We ran PET-OMAD-S (machine-learned potential) on the (1 0 0) facet of tetragonal CsAgCl2 (P4/nmm, tetragonal) (9.9 Å thick film) and found that its surface energy is 0.17 J/m2.
We ran PBEsol on Se substituting for Cl in a sheet of Li2HfCl6 (1 in 24) and found that its ionization energy is 6.48 eV.
We ran r2SCAN on phosphorus substituting for sulfur (P_{S}) (site 2 of 2) in a sheet of Sn3S5Se (1/20 substitution) and found that its lattice constant a is 6.397 Å, its height between the outermost atoms is 3.144 Å, its mean distance from the doped site to its 3 nearest neighbours is 2.619 Å and its change in area per atom is -0.234 %.
We ran HSE06 on the (0 0 1) facet of orthorhombic TaV5W6 (Immm, orthorhombic) (6.5 Å thick film) (remark: doubtful: it includes the strain energy of another functional's geometry) and found that its surface energy is 3.47 J/m2.
We ran r2SCAN+D3(BJ) on germanium substituting for oxygen (Ge_{O}) in orthorhombic AgNCO (Cmcm, orthorhombic) (1/8 substitution) and found that its lattice constant a is 3.319 Å, its lattice constant b is 11.11 Å, its lattice constant c is 6.309 Å, its mean distance from the doped site to its nearest neighbour is 1.990 Å and its change in volume per atom is -1.065 %.
When the (1 1 0) facet of tetragonal Y5ScAl4 (P4/mmm, tetragonal) (10.1 Å thick film) is calculated with BEEF-vdW, the density of states within about 0.2 eV of the Fermi level is 0.992 states/eV per atom.
When trigonal Ra4Mg4Sb3PH4 (P3m1, trigonal) is calculated with SOGGA, the calculated band gap is 1.41 eV.
We ran PBEsol+SOC on tungsten substituting for zirconium (W_{Zr}) in tetragonal ZrSiO4 (I41/amd, tetragonal) (1/8 substitution) (remark: doubtful: the moment doesn't fit the electron count, so bands are partly filled on this k-mesh) and found that its net spin moment of the cell is 1.836 μB, its largest spin moment on one atom is 1.334 μB and its largest orbital moment on one atom, in size is 0.811 μB.
When the (0 1 0) facet of orthorhombic HfTa2C2 (Immm, orthorhombic) (6.5 Å thick film) is calculated with WC (remark: doubtful: it includes the strain energy of another functional's geometry), the surface energy is 2.57 J/m2.
We ran HSE06 on palladium substituting for tantalum (Pd_{Ta}) in B1 TaC (1/16 substitution) (remark: doubtful) and found that its substitution energy is 5.47 eV.
When the (0 0 1) facet of orthorhombic K2TlBr3 (Immm, orthorhombic) (13.9 Å thick film) is calculated with HSE06, the electron affinity is 1.21 eV.
We ran MS1 on a neutral vacancy on the molybdenum sublattice (V_{Mo}) in tetragonal MoCo2Ni (I4/mmm, tetragonal) (periodic cell with 32 atoms) and found that its density of states within about 0.4 eV of the Fermi level is 0.842 states/eV per atom, its spin polarisation near the Fermi level is -22.62 %, its net spin moment of the cell is 16.12 μB and its largest spin moment on one atom is 1.461 μB.
When boron substituting for silicon (B_{Si}) (site 1 of 2) in tetragonal MgCdSi2P4 (I-4, tetragonal) (1/8 substitution) is calculated with PBEsol, the substitution energy is 1.50 eV.
When the (0 1 0) facet of monoclinic Pt3SSe3Te2 (Cm, monoclinic) (5.8 Å thick film) is calculated with HSE06, the calculated band gap is 0.00 eV.
We ran MS0 on a neutral vacancy on the cesium sublattice (V_{Cs}) in orthorhombic Cs2GeAs2 (Ibam, orthorhombic) (periodic cell with 30 atoms) and found that its net spin moment of the cell is 0.997 μB and its largest spin moment on one atom is 0.101 μB.
We ran r2SCAN+SOC on the (11-20) facet of hexagonal Hf4GePN2 (P-6m2, hexagonal) (4.9 Å thick film) and found that its density of states within about 0.2 eV of the Fermi level is 0.341 states/eV per atom.
We ran HSE06 on a neutral Zr vacancy in ScZrCoSi2 (C2/m) (30-atom cell, from the pure elements) (remark: doubtful: it includes the strain energy of another functional's geometry) and found that its defect formation energy is 4.38 eV.
When monoclinic Na2LaSbTe2S2 (P2/m, monoclinic) is calculated with PET-OMAD-S (machine-learned potential), the volume is 28.6 Å³/atom.
When the (010) surface of Sr2NiGe2 (C2/m) (8.6 Å film) is calculated with r2SCAN+SOC, the density of states within about 0.2 eV of the Fermi level is 0.541 states/eV per atom.
We ran HSE06 on cadmium substituting for aluminum (Cd_{Al}) (8-fold site) in tetragonal NbCo2Al3 (P4/mmm, tetragonal) (1/12 substitution) and found that its substitution energy is 2.67 eV.
We ran MACE-MPA-0 (machine-learned potential) on monoclinic HgZn2SSe2 (Cm, monoclinic) and found that its volume is 24.7 Å³/atom.
We ran LDA on orthorhombic Ag4InSnSb2 (Pmm2, orthorhombic) and found that its density of states within about 0.4 eV of the Fermi level is 0.378 states/eV per atom.
We ran r2SCAN on La substituting for U in UOs2 (P63/mmc) (25% La) (remark: doubtful: the cell isn't fully relaxed) and found that its density of states within about 0.4 eV of the Fermi level is 1.275 states/eV per atom, its spin polarisation near the Fermi level is 26.44 %, its net spin moment of the cell is 4.426 μB and its largest spin moment on one atom is 1.930 μB.
We ran r2SCAN+rVV10 on the (010) surface of PbSnSTe (Cm) (4.3 Å film) and found that its electron affinity is 3.36 eV.